formula	system	method	remark	ionization energy [eV]
SnZnSe2	sheet, +3.6% biaxial strain in its plane	PBEsol+D3(BJ)	doubtful	5.30
ordered GeSe0.5Te0.5	nanosheet, -0.75% equibiaxial in-plane strain	DFT (PBEsol)	doubtful	4.07
As5P	nanosheet, +0.75% equibiaxial in-plane strain	DFT (PBEsol)	doubtful	4.13